Relaxed structures from a DFT study of these cases:
- an O vacancy with added H near the interface of SiO2 on Si(001) (model 3)
- an O vacancy near the interface of SiO2 on Si(001) (model 3)

They can include metastable forms and reference structures, such as a clean host or a free molecule. Learned potentials proposed many of the starting structures, and made any amorphous part.

A periodic cell (H7O68Si133, net moment 1 μB), relaxed in r2SCAN:
208
Lattice="10.8886 0 0 0 10.8886 0 0.5359 0.1607 30.0152" pbc="T T T"
O 2.813 8.192 0.141
O 8.32 2.705 0.234
Si 4.397 4.108 0.625
Si 1.658 7.102 0.596
Si 3.932 9.315 0.616
Si 1.286 1.287 0.707
Si 9.139 9.099 0.736
Si 7.249 1.564 0.763
Si 9.434 3.775 0.822
Si 7.451 7.379 0.757
Si 2.818 5.412 1.84
Si 5.577 8.21 1.934
Si 2.832 0.036 1.959
Si 5.675 2.772 2.046
Si 8.324 5.52 1.956
Si 0.091 8.208 1.959
Si 8.299 10.846 2.087
Si 0.045 2.62 2.167
Si 4.228 1.387 3.319
Si 1.489 4.089 3.314
Si 4.221 6.763 3.254
Si 1.457 9.569 3.336
Si 6.985 4.165 3.388
Si 9.714 6.791 3.366
Si 6.841 9.567 3.401
Si 9.631 1.267 3.509
Si 2.852 8.155 4.627
Si 2.857 2.739 4.683
Si 8.292 2.739 4.75
Si 0.162 5.435 4.728
Si 5.56 5.47 4.712
Si 8.28 8.167 4.681
Si 5.532 0.042 4.757
Si 0.146 10.848 4.807
Si 1.504 1.377 6.083
Si 6.915 1.394 6.103
Si 4.213 4.094 6.067
Si 9.68 4.077 6.091
Si 1.518 6.818 6.057
Si 6.93 6.824 6.073
Si 4.174 9.519 6.055
Si 9.632 9.495 6.101
Si 8.297 5.443 7.421
Si 2.863 5.459 7.431
Si 11.018 8.147 7.431
Si 5.559 8.187 7.427
Si 2.838 10.886 7.434
Si 8.287 10.898 7.441
Si 0.139 2.716 7.455
Si 5.562 2.748 7.451
Si 4.2 1.371 8.781
Si 9.651 1.36 8.82
Si 1.511 4.082 8.789
Si 6.943 4.095 8.806
Si 4.215 6.82 8.806
Si 9.665 6.785 8.787
Si 1.47 9.529 8.796
Si 6.911 9.551 8.798
Si 11.032 5.422 10.138
Si 8.281 8.153 10.112
Si 2.869 2.73 10.159
Si 8.289 2.728 10.184
Si 5.585 5.456 10.16
Si 2.841 8.186 10.162
Si 5.549 10.928 10.152
Si 11.013 10.882 10.175
Si 1.516 1.362 11.515
Si 6.875 1.398 11.547
Si 4.243 4.085 11.531
Si 9.689 4.082 11.524
Si 1.498 6.775 11.501
Si 6.944 6.815 11.518
Si 9.617 9.497 11.485
Si 4.192 9.581 11.517
Si 10.956 8.088 12.815
Si 5.572 8.216 12.83
Si 8.21 10.841 12.812
Si 11.059 2.714 12.871
Si 8.316 5.442 12.87
Si 2.905 5.454 12.879
Si 2.858 10.929 12.93
Si 5.558 2.773 12.99
Si 9.598 1.307 14.075
Si 1.44 9.44 14.1
Si 1.567 4.08 14.231
Si 4.269 6.87 14.215
Si 6.989 4.16 14.319
Si 9.629 6.783 14.282
Si 6.88 9.527 14.269
Si 4.19 1.412 14.389
Si 10.9 10.739 15.377
Si 8.37 2.671 15.536
Si 2.799 8.174 15.507
Si 11.05 5.404 15.554
Si 5.804 5.758 15.633
Si 8.264 8.172 15.633
Si 5.572 10.909 15.696
Si 3.042 2.989 15.758
O 1.073 0.876 16.098
Si 10.11 3.646 16.772
Si 4.366 4.52 16.843
Si 1.674 6.617 16.846
Si 7.291 1.127 16.947
Si 3.997 9.611 16.892
Si 9.43 9.721 16.889
Si 0.821 2.005 17.231
O 2.33 2.619 17.248
H 2.895 5.616 17.226
Si 6.932 7.106 17.267
O 8.371 10.868 17.401
H 3.092 10.527 17.643
O 5.146 3.84 18.101
H 9.734 4.036 18.143
O 1.071 7.237 18.235
O 6.898 1.911 18.326
O 9.98 8.989 18.253
Si 5.382 8.514 18.377
O 11.192 1.209 18.544
Si 6.419 3.328 18.935
O 7.621 4.421 18.959
O 9.572 6.43 18.985
Si 10.61 7.684 18.988
Si 8.001 6.002 19.154
O 5.987 9.8 19.231
O 4.758 7.494 19.52
Si 10.926 1.226 20.133
O 5.89 3.098 20.427
O 9.338 1.171 20.504
O 11.033 8.122 20.485
O 0.69 2.589 20.67
O 7.71 6.318 20.735
Si 5.659 10.386 20.713
O 0.708 10.765 20.75
O 4.674 0.777 20.761
O 3.283 2.962 21.004
Si 4.556 7.653 21.129
Si 4.736 2.324 21.246
O 1.6 4.952 21.392
Si 10.943 9.44 21.42
O 7.047 10.871 21.357
O 3.028 7.258 21.476
O 4.924 9.185 21.529
Si 8.598 0.254 21.631
Si 1.804 3.333 21.561
O 9.366 9.72 21.683
O 5.502 6.662 21.975
Si 6.999 6.098 22.181
Si 2.326 6.066 22.314
O 6.978 4.54 22.647
O 5.208 2.5 22.789
O 0.806 9.171 22.816
O 8.727 0.992 23.054
O 1.55 2.809 23.064
O 3.471 5.245 23.112
O 1.334 6.681 23.423
O 7.692 6.957 23.367
Si 6.198 3.489 23.616
H 1.995 3.225 23.811
Si 0.662 8.045 23.965
O 10.009 7.731 24.238
Si 8.084 1.207 24.512
O 7.2 2.563 24.479
O 5.329 4.359 24.67
Si 3.912 5.119 24.651
Si 8.576 7.207 24.7
O 7.185 10.792 24.912
O 2.736 4.205 25.305
O 4.033 6.573 25.329
O 1.341 8.566 25.318
O 9.316 1.42 25.535
O 8.72 5.802 25.511
O 7.956 8.355 25.67
O 5.438 8.821 25.717
H 2.806 10.57 25.82
Si 6.884 9.547 25.917
O 0.754 2.683 26.156
Si 4.541 7.657 26.424
Si 2.137 9.421 26.437
Si 10.154 2.228 26.649
Si 2.032 3.56 26.609
O 9.353 3.603 26.986
Si 8.969 5.182 26.988
O 3.253 8.402 27.066
O 3.121 2.608 27.325
O 5.293 4.145 27.415
O 6.932 10.174 27.417
O 5.4 6.826 27.528
O 1.634 4.777 27.585
O 1.101 9.964 27.557
O 5.376 1.437 27.729
O 10.185 6.025 27.682
O 7.604 5.358 27.828
O 10.355 1.191 27.885
Si 4.571 2.81 28.007
Si 6.021 5.438 28.097
Si 6.153 0.222 28.484
Si 0.578 5.525 28.549
Si 11.023 10.765 28.577
O 9.912 9.737 29.173
O 1.374 6.726 29.281
H 7.698 7.305 29.339
O 5.096 10.182 29.289
O 7.213 0.92 29.477
O 4.414 3.103 29.594
O 10.909 4.444 29.604
H 2.337 2.381 29.718
O 5.761 5.351 29.701
O 0.949 0.329 29.893

A periodic cell (H7O68Si133, charge -1), relaxed in r2SCAN:
208
Lattice="10.8886 0 0 0 10.8886 0 0.5359 0.1607 30.0152" pbc="T T T"
O 2.799 8.198 0.148
O 8.309 2.71 0.236
Si 4.381 4.113 0.629
Si 1.65 7.102 0.609
Si 3.912 9.325 0.632
Si 1.275 1.297 0.713
Si 9.133 9.111 0.731
Si 7.232 1.575 0.774
Si 9.425 3.779 0.825
Si 7.441 7.39 0.76
Si 2.806 5.414 1.853
Si 5.564 8.217 1.94
Si 2.807 0.039 1.977
Si 8.31 5.525 1.958
Si 0.076 8.211 1.964
Si 5.655 2.778 2.055
Si 8.284 10.85 2.09
Si 10.913 2.618 2.176
Si 4.209 1.391 3.335
Si 1.471 4.088 3.325
Si 4.207 6.769 3.265
Si 6.965 4.171 3.397
Si 9.697 6.795 3.376
Si 1.435 9.569 3.352
Si 6.827 9.571 3.41
Si 9.611 1.268 3.521
Si 2.834 8.156 4.641
Si 2.836 2.743 4.702
Si 0.143 5.436 4.739
Si 5.539 5.473 4.728
Si 8.261 8.169 4.696
Si 5.515 0.044 4.77
Si 8.271 2.74 4.76
Si 0.123 10.848 4.823
Si 1.484 1.376 6.1
Si 6.896 1.397 6.119
Si 4.185 4.102 6.088
Si 9.66 4.077 6.102
Si 1.499 6.818 6.072
Si 6.91 6.825 6.09
Si 4.156 9.52 6.069
Si 9.611 9.496 6.121
Si 8.275 5.438 7.436
Si 10.998 8.143 7.45
Si 5.537 8.185 7.446
Si 5.537 2.75 7.465
Si 11.006 2.718 7.472
Si 2.835 5.466 7.464
Si 2.819 10.883 7.452
Si 8.264 10.898 7.463
Si 4.182 1.368 8.797
Si 9.632 1.362 8.84
Si 1.476 4.083 8.82
Si 6.915 4.096 8.824
Si 4.194 6.829 8.843
Si 9.645 6.776 8.804
Si 1.454 9.521 8.816
Si 6.888 9.546 8.82
Si 8.259 8.138 10.127
Si 2.855 2.733 10.173
Si 8.252 2.721 10.2
Si 10.989 5.417 10.18
Si 5.566 5.458 10.191
Si 2.818 8.194 10.21
Si 5.52 10.918 10.173
Si 10.998 10.878 10.19
Si 1.504 1.365 11.523
Si 1.486 6.75 11.533
Si 9.597 9.486 11.488
Si 6.848 1.382 11.565
Si 4.216 4.089 11.557
Si 9.61 4.086 11.563
Si 6.915 6.829 11.556
Si 4.177 9.594 11.575
Si 11.018 2.705 12.847
Si 10.944 8.086 12.818
Si 8.18 10.807 12.821
Si 8.229 5.434 12.948
Si 2.922 5.477 12.927
Si 5.516 8.181 12.885
Si 2.857 0.092 12.987
Si 5.546 2.774 13.003
Si 9.602 1.259 14.048
Si 1.467 9.421 14.089
Si 1.521 4.055 14.195
Si 4.409 6.725 14.33
Si 9.605 6.787 14.285
Si 6.84 9.52 14.298
Si 6.907 4.119 14.421
Si 4.201 1.495 14.477
Si 10.892 10.683 15.336
Si 2.866 8.135 15.429
Si 8.376 2.605 15.505
Si 11.055 5.413 15.522
Si 8.205 8.115 15.641
Si 2.983 3.11 15.835
Si 5.587 10.943 15.764
O 1.026 0.814 16.113
Si 5.766 5.289 16.224
Si 10.103 3.639 16.706
Si 1.809 6.54 16.761
Si 9.45 9.636 16.843
Si 4.032 9.545 16.875
Si 7.383 1.094 17.021
Si 3.608 5.039 17.012
Si 0.779 1.975 17.209
O 2.301 2.537 17.268
O 6.17 3.981 17.306
Si 6.991 7.004 17.331
O 8.435 10.789 17.43
H 3.122 10.403 17.693
H 9.679 4.024 18.065
O 10.143 8.902 18.14
O 1.231 7.102 18.206
O 7.13 1.89 18.444
H 3.631 4.58 18.428
Si 5.454 8.459 18.351
O 11.123 1.229 18.542
Si 6.673 3.432 18.716
Si 10.79 7.641 18.932
O 9.727 6.421 19.073
Si 8.147 6.046 19.247
O 6.069 9.769 19.178
O 7.836 4.437 19.279
O 4.784 7.505 19.529
O 5.535 3.372 19.869
Si 10.87 1.282 20.125
O 11.235 8.184 20.395
O 4.767 0.893 20.47
O 9.291 1.187 20.515
Si 5.667 10.449 20.594
O 0.578 2.678 20.65
O 7.792 6.54 20.779
O 0.699 10.856 20.77
Si 4.706 2.456 20.901
O 3.176 2.931 20.911
Si 4.557 7.751 21.113
Si 10.973 9.466 21.337
O 1.599 5.011 21.35
O 4.83 9.324 21.429
O 7.021 10.869 21.36
Si 1.743 3.384 21.504
O 3.045 7.318 21.481
O 9.362 9.646 21.488
Si 8.591 0.18 21.58
O 5.541 6.843 22.019
Si 7.038 6.261 22.181
Si 2.331 6.113 22.28
O 5.343 2.634 22.388
O 7.015 4.681 22.572
O 0.747 9.21 22.783
O 1.503 2.881 23.021
O 8.805 0.775 23.064
O 3.472 5.273 23.069
Si 6.233 3.523 23.399
O 1.338 6.724 23.395
O 7.715 7.056 23.422
H 1.97 3.293 23.754
Si 0.677 8.093 23.939
O 7.223 2.535 24.212
O 10.053 7.76 24.325
Si 8.085 1.185 24.437
O 5.309 4.237 24.532
Si 3.942 5.086 24.591
Si 8.601 7.264 24.751
O 7.144 10.834 24.941
O 1.421 8.649 25.244
O 2.746 4.217 25.276
O 4.134 6.517 25.308
O 9.275 1.486 25.492
O 8.707 5.844 25.547
O 7.991 8.417 25.723
O 5.453 8.813 25.709
Si 6.878 9.576 25.935
H 2.891 10.597 25.916
O 0.751 2.696 26.115
Si 4.571 7.631 26.402
Si 2.179 9.426 26.436
Si 10.149 2.242 26.609
Si 2.025 3.578 26.574
O 9.373 3.623 26.985
Si 8.97 5.197 27.007
O 3.261 8.348 27.033
O 3.106 2.632 27.309
O 5.285 4.161 27.395
O 6.899 10.188 27.439
O 5.43 6.836 27.532
O 1.107 9.93 27.547
O 1.609 4.789 27.552
O 5.355 1.454 27.725
O 10.175 6.044 27.713
O 10.357 1.17 27.817
O 7.607 5.335 27.857
Si 4.555 2.831 27.993
Si 6.022 5.438 28.103
Si 6.123 0.243 28.497
Si 11.03 10.764 28.547
Si 0.577 5.523 28.554
O 9.918 9.753 29.168
O 1.384 6.714 29.287
H 7.685 7.314 29.342
O 5.061 10.211 29.304
O 7.185 0.942 29.484
O 4.401 3.123 29.578
O 10.912 4.434 29.605
O 5.746 5.355 29.704
O 0.963 0.362 29.845
H 2.347 2.416 29.759

A periodic cell (H7O68Si133, net moment 1 μB), relaxed in r2SCAN:
208
Lattice="10.8886 0 0 0 10.8886 0 0.5359 0.1607 30.0152" pbc="T T T"
O 2.794 8.203 0.146
O 8.304 2.715 0.234
Si 4.375 4.113 0.624
Si 1.645 7.107 0.601
Si 3.908 9.329 0.624
Si 1.267 1.298 0.707
Si 9.124 9.11 0.722
Si 7.229 1.579 0.768
Si 9.422 3.782 0.821
Si 7.432 7.39 0.751
Si 2.798 5.417 1.844
Si 5.557 8.219 1.932
Si 2.803 0.043 1.968
Si 5.65 2.779 2.05
Si 8.302 5.528 1.95
Si 0.068 8.213 1.955
Si 8.279 10.851 2.082
Si 10.91 2.622 2.172
Si 4.202 1.394 3.326
Si 1.464 4.093 3.316
Si 4.198 6.771 3.253
Si 1.428 9.574 3.339
Si 6.958 4.175 3.387
Si 9.689 6.798 3.365
Si 6.82 9.574 3.4
Si 9.604 1.271 3.51
Si 2.825 8.159 4.627
Si 2.829 2.746 4.69
Si 8.263 2.743 4.748
Si 0.134 5.439 4.728
Si 5.529 5.476 4.715
Si 8.253 8.172 4.684
Si 5.508 0.046 4.759
Si 0.116 10.851 4.811
Si 1.474 1.379 6.086
Si 6.888 1.399 6.106
Si 4.178 4.104 6.076
Si 9.65 4.08 6.088
Si 1.49 6.822 6.058
Si 6.897 6.829 6.074
Si 4.146 9.522 6.054
Si 9.602 9.5 6.107
Si 8.257 5.439 7.416
Si 2.826 5.469 7.446
Si 10.988 8.146 7.434
Si 5.527 8.191 7.431
Si 2.808 10.884 7.434
Si 8.257 10.902 7.449
Si 5.528 2.75 7.451
Si 10.995 2.719 7.456
Si 4.168 1.368 8.78
Si 9.622 1.364 8.828
Si 1.464 4.088 8.798
Si 6.904 4.096 8.809
Si 4.184 6.833 8.823
Si 9.62 6.785 8.776
Si 1.442 9.527 8.799
Si 6.877 9.555 8.805
Si 2.837 2.732 10.149
Si 10.957 5.418 10.14
Si 8.248 8.15 10.111
Si 8.239 2.721 10.188
Si 5.554 5.462 10.171
Si 2.81 8.198 10.187
Si 5.514 10.928 10.162
Si 10.988 10.88 10.178
Si 1.495 1.366 11.508
Si 4.21 4.079 11.525
Si 9.603 4.085 11.542
Si 1.436 6.77 11.477
Si 6.917 6.821 11.533
Si 9.582 9.495 11.479
Si 6.839 1.389 11.564
Si 4.165 9.599 11.555
Si 10.994 2.696 12.831
Si 2.819 5.422 12.836
Si 10.93 8.098 12.808
Si 8.167 10.81 12.825
Si 8.244 5.448 12.93
Si 5.548 8.205 12.859
Si 2.859 0.106 12.971
Si 5.532 2.787 13.001
Si 9.569 1.284 14.056
Si 4.143 6.865 14.124
Si 1.429 9.474 14.059
Si 1.482 4.039 14.19
Si 9.605 6.797 14.282
Si 6.839 9.524 14.322
Si 6.908 4.153 14.396
Si 4.2 1.496 14.472
Si 10.878 10.725 15.347
Si 8.355 2.628 15.533
Si 11.043 5.416 15.52
Si 2.788 8.213 15.46
Si 8.214 8.115 15.652
Si 2.982 3.115 15.802
Si 5.588 10.956 15.777
O 1.035 0.842 16.112
Si 5.909 5.212 16.358
Si 10.098 3.651 16.72
Si 1.797 6.554 16.748
Si 3.647 5.086 16.883
Si 4.05 9.554 16.89
Si 9.467 9.633 16.855
Si 7.391 1.088 17.053
Si 0.788 1.996 17.22
O 2.299 2.598 17.252
O 6.187 3.907 17.366
Si 7.055 7.009 17.398
O 8.443 10.779 17.438
H 3.139 10.393 17.724
H 9.684 4.049 18.075
O 10.169 8.876 18.128
O 1.255 7.078 18.214
H 3.736 4.674 18.314
Si 5.462 8.448 18.369
O 11.149 1.239 18.548
O 7.164 1.86 18.494
Si 6.711 3.393 18.797
Si 10.823 7.636 18.953
O 9.769 6.409 19.114
O 6.063 9.77 19.174
O 7.865 4.426 19.305
Si 8.195 6.034 19.307
O 4.773 7.497 19.526
O 5.56 3.355 19.922
Si 10.89 1.289 20.137
O 0.384 8.204 20.397
O 4.774 0.882 20.49
O 9.311 1.186 20.515
O 0.591 2.69 20.649
Si 5.679 10.44 20.607
O 7.825 6.523 20.822
O 0.726 10.866 20.778
Si 4.706 2.439 20.944
O 3.183 2.93 20.916
Si 4.557 7.738 21.119
O 7.044 10.857 21.346
O 1.608 5.016 21.354
O 4.852 9.306 21.434
Si 11.003 9.476 21.354
Si 1.752 3.39 21.516
O 3.045 7.318 21.487
O 9.391 9.651 21.493
Si 8.611 0.181 21.586
O 5.541 6.81 21.997
Si 7.034 6.239 22.21
Si 2.336 6.113 22.295
O 5.335 2.611 22.429
O 7.012 4.656 22.582
O 0.774 9.212 22.797
O 1.508 2.88 23.026
O 8.807 0.788 23.064
O 3.479 5.272 23.076
Si 6.231 3.51 23.431
O 1.341 6.723 23.405
O 7.673 7.047 23.455
H 1.961 3.289 23.77
Si 0.669 8.088 23.948
O 7.225 2.527 24.24
O 10.03 7.757 24.276
Si 8.091 1.176 24.449
O 5.31 4.24 24.55
Si 3.94 5.086 24.604
Si 8.596 7.259 24.761
O 7.154 10.818 24.934
O 2.74 4.216 25.277
O 4.129 6.52 25.312
O 1.379 8.627 25.277
O 9.282 1.47 25.502
O 8.72 5.839 25.547
O 8.003 8.413 25.741
O 5.461 8.807 25.709
Si 6.884 9.569 25.94
H 2.865 10.587 25.883
O 0.746 2.697 26.117
Si 4.57 7.634 26.405
Si 2.167 9.424 26.439
Si 10.149 2.24 26.617
Si 2.021 3.577 26.577
O 9.366 3.617 26.99
Si 8.967 5.192 27.01
O 3.261 8.358 27.031
O 3.102 2.628 27.308
O 5.277 4.164 27.397
O 6.901 10.191 27.44
O 5.422 6.838 27.54
O 1.609 4.788 27.555
O 1.117 9.942 27.562
O 5.354 1.457 27.723
O 10.17 6.04 27.717
O 10.36 1.177 27.831
O 7.601 5.337 27.853
Si 4.55 2.831 27.992
Si 6.017 5.439 28.103
Si 6.12 0.247 28.493
Si 0.575 5.524 28.553
Si 11.025 10.764 28.554
O 9.909 9.748 29.161
O 1.38 6.72 29.282
H 7.673 7.316 29.334
O 5.057 10.215 29.3
O 7.181 0.944 29.484
O 4.392 3.122 29.579
O 10.916 4.438 29.61
H 2.331 2.406 29.738
O 5.746 5.353 29.706
O 0.941 0.353 29.87

A periodic cell (H7O68Si133, charge +1), relaxed in r2SCAN:
208
Lattice="10.8886 0 0 0 10.8886 0 0.5359 0.1607 30.0152" pbc="T T T"
O 2.816 8.2 0.142
O 8.324 2.712 0.239
Si 4.408 4.112 0.628
Si 1.66 7.108 0.595
Si 3.937 9.32 0.618
Si 1.296 1.296 0.713
Si 9.147 9.107 0.745
Si 7.255 1.568 0.768
Si 9.438 3.784 0.821
Si 7.459 7.386 0.768
Si 2.824 5.418 1.84
Si 5.582 8.219 1.94
Si 2.84 0.042 1.966
Si 8.331 5.527 1.967
Si 0.099 8.215 1.967
Si 5.683 2.778 2.054
Si 8.306 10.854 2.095
Si 0.05 2.63 2.169
Si 4.234 1.395 3.328
Si 1.494 4.098 3.318
Si 4.225 6.771 3.258
Si 1.463 9.577 3.345
Si 6.99 4.173 3.398
Si 9.722 6.8 3.377
Si 6.846 9.576 3.408
Si 9.637 1.279 3.515
Si 2.859 8.162 4.636
Si 2.862 2.751 4.691
Si 0.171 5.444 4.739
Si 5.563 5.48 4.721
Si 8.285 8.179 4.69
Si 5.539 0.052 4.767
Si 8.299 2.748 4.76
Si 0.151 10.859 4.814
Si 1.509 1.388 6.092
Si 6.922 1.404 6.114
Si 4.213 4.109 6.078
Si 9.687 4.087 6.101
Si 1.527 6.827 6.071
Si 6.934 6.835 6.082
Si 4.181 9.529 6.064
Si 9.636 9.509 6.111
Si 8.302 5.455 7.429
Si 0.136 8.16 7.438
Si 5.566 8.198 7.439
Si 2.844 10.897 7.441
Si 0.145 2.728 7.469
Si 5.566 2.762 7.456
Si 2.869 5.47 7.457
Si 8.293 10.911 7.458
Si 4.203 1.387 8.785
Si 9.658 1.375 8.838
Si 1.509 4.091 8.816
Si 6.946 4.11 8.813
Si 4.228 6.837 8.831
Si 9.671 6.799 8.794
Si 1.476 9.54 8.804
Si 6.915 9.561 8.815
Si 8.293 8.164 10.126
Si 5.549 0.06 10.158
Si 2.875 2.734 10.179
Si 8.29 2.75 10.195
Si 11.024 5.439 10.16
Si 5.603 5.47 10.184
Si 2.844 8.204 10.18
Si 11.024 10.891 10.188
Si 1.523 1.363 11.54
Si 6.879 1.415 11.548
Si 4.248 4.101 11.542
Si 1.501 6.788 11.517
Si 6.975 6.823 11.549
Si 9.629 9.507 11.498
Si 4.189 9.614 11.531
Si 9.669 4.11 11.554
Si 10.965 8.099 12.838
Si 5.586 8.246 12.806
Si 8.221 10.862 12.808
Si 11.051 2.729 12.861
Si 2.904 5.463 12.891
Si 5.568 2.793 12.993
Si 8.328 5.465 12.961
Si 2.858 10.938 12.987
Si 9.599 1.336 14.069
Si 1.551 4.074 14.235
Si 4.285 6.909 14.187
Si 1.428 9.43 14.158
Si 6.888 9.546 14.246
Si 4.212 1.452 14.41
Si 6.961 4.161 14.379
Si 9.681 6.819 14.364
Si 10.892 10.785 15.379
Si 8.385 2.677 15.557
Si 11.115 5.403 15.647
Si 2.826 8.158 15.553
Si 8.259 8.224 15.644
Si 5.74 5.785 15.663
Si 5.598 10.923 15.674
Si 3.023 3.02 15.782
O 1.081 0.898 16.112
Si 10.113 3.643 16.822
Si 2.046 6.334 16.832
Si 4.103 4.757 16.867
Si 4.014 9.657 16.881
Si 9.423 9.78 16.888
Si 7.271 1.151 16.955
Si 6.912 7.154 17.247
Si 0.828 2.007 17.264
O 2.337 2.627 17.283
O 8.366 10.907 17.505
H 3.091 10.566 17.619
O 10.181 8.91 18.104
O 6.626 2.058 18.161
H 9.701 4.006 18.192
O 4.875 4.146 18.191
O 1.272 6.997 18.429
Si 5.374 8.552 18.364
O 11.2 1.195 18.567
Si 6.192 3.46 18.854
O 7.472 4.477 18.869
O 9.58 6.406 18.91
Si 10.616 7.634 18.972
Si 7.965 6.02 19.107
H 1.908 7.053 19.168
O 6.007 9.785 19.263
O 4.664 7.524 19.459
Si 10.89 1.203 20.15
O 5.761 3.138 20.359
O 11.079 8.099 20.436
O 9.297 1.104 20.488
O 0.607 2.573 20.72
O 7.757 6.318 20.703
Si 5.639 10.365 20.74
O 4.67 0.763 20.752
O 0.691 10.742 20.752
O 3.202 2.885 21.042
Si 4.528 7.631 21.085
Si 4.689 2.312 21.235
O 1.576 4.923 21.406
O 2.996 7.182 21.393
Si 10.938 9.41 21.412
O 7.022 10.82 21.417
O 4.866 9.158 21.516
Si 8.585 0.186 21.636
Si 1.741 3.298 21.606
O 9.348 9.639 21.617
O 5.507 6.635 21.874
Si 7.005 6.086 22.14
Si 2.329 6.023 22.328
O 6.977 4.526 22.584
O 5.216 2.491 22.754
O 0.8 9.125 22.796
O 8.787 0.892 23.061
O 1.477 2.815 23.116
O 3.498 5.227 23.101
O 7.659 6.943 23.346
O 1.366 6.67 23.435
Si 6.219 3.473 23.574
H 1.946 3.213 23.858
Si 0.648 8.017 23.97
O 9.993 7.681 24.18
O 7.248 2.544 24.395
Si 8.116 1.182 24.501
O 5.36 4.334 24.642
Si 3.942 5.097 24.649
Si 8.556 7.189 24.68
O 7.189 10.794 24.919
O 2.76 4.196 25.304
O 4.074 6.559 25.305
O 1.292 8.562 25.323
O 9.338 1.42 25.526
O 8.701 5.791 25.498
O 7.962 8.356 25.64
O 5.443 8.82 25.719
H 2.793 10.545 25.796
Si 6.889 9.545 25.92
O 0.767 2.693 26.16
Si 4.55 7.647 26.415
Si 2.124 9.406 26.432
Si 10.167 2.23 26.648
Si 2.049 3.563 26.619
O 9.353 3.6 26.974
Si 8.972 5.18 26.979
O 3.241 8.373 27.036
O 3.136 2.608 27.33
O 5.306 4.145 27.41
O 6.944 10.167 27.421
O 5.405 6.824 27.525
O 1.653 4.784 27.588
O 1.108 9.959 27.562
O 5.394 1.437 27.727
O 10.2 6.023 27.652
O 7.615 5.365 27.829
O 10.365 1.191 27.88
Si 4.588 2.809 28.009
Si 6.03 5.438 28.098
Si 6.165 0.22 28.487
Si 0.584 5.532 28.542
Si 11.033 10.768 28.581
O 9.923 9.745 29.183
O 1.372 6.735 29.281
H 7.71 7.306 29.349
O 5.102 10.184 29.289
O 7.222 0.918 29.483
O 4.434 3.102 29.596
O 10.901 4.456 29.595
H 2.354 2.396 29.733
O 5.769 5.354 29.702
O 0.966 0.341 29.89
